Computed values

Compound & Space group & System & Functional & Result \\
\hline
MgZnSiO4 & Pmc21 & neutral Zn-on-Mg antisite, 28-atom cell & HSE06 & calculated widest gap in the density of states around E$_F$ 5.179 eV; calculated HOMO-LUMO energy gap ΔE$_{HL}$ 5.179 eV \\
Ca$_2$LaTaN$_4$ & Pmn2$_1$ & - & HSE06 & calculated widest gap in the density of states around E$_F$ 3.198 eV; calculated HOMO-LUMO energy gap ΔE$_{HL}$ 3.198 eV \\
Na$_3$AlAs$_2$ & Ibam & Sn$_{\mathrm{As}}$, 1-in-16 replacement & HSE06 & calculated widest gap in the density of states around E$_F$ 0.553 eV; calculated HOMO-LUMO energy gap ΔE$_{HL}$ 0.518 eV; net spin magnetization integrated over the cell 1 μB; largest local magnetic moment (spin contribution) 0.248 μB \\
Pb$_7$S$_2$Te$_5$ & P$\bar{1}$ & Na$_{\mathrm{Pb}}$ (next to 6 Te), 1-in-14 replacement & optB88-vdW & calculated widest gap in the density of states around E$_F$ 0.901 eV; calculated HOMO-LUMO energy gap ΔE$_{HL}$ 0.000 eV \\